{"formula": "C₁₄H₁₇BrCl₂N₂S", "sg": "P1̄", "xc": "r2SCAN with spin–orbit coupling", "spin splitting of the valence band [meV]": 0.00, "α (VB spin splitting) [eV Å]": 0.00, "conduction-band spin splitting [meV]": 0.00, "spin-splitting coefficient α_CB [eV Å]": 0.00}
{"formula": "GaCa₂GeP", "sg": "P2₁/m", "xc": "r2SCAN with spin–orbit coupling", "spin splitting of the valence band [meV]": 0.00, "α (VB spin splitting) [eV Å]": 0.00, "conduction-band spin splitting [meV]": 0.00, "spin-splitting coefficient α_CB [eV Å]": 0.00}
{"formula": "Hg₂SiF₆", "sg": "P1̄", "xc": "r2SCAN with spin–orbit coupling", "spin splitting of the valence band [meV]": 0.00, "α (VB spin splitting) [eV Å]": 0.00, "conduction-band spin splitting [meV]": 0.00, "spin-splitting coefficient α_CB [eV Å]": 0.00}
{"formula": "ZrSrO₂S", "sg": "P4mm", "xc": "r2SCAN with spin–orbit coupling", "spin splitting of the valence band [meV]": 0.00, "conduction-band spin splitting [meV]": 63}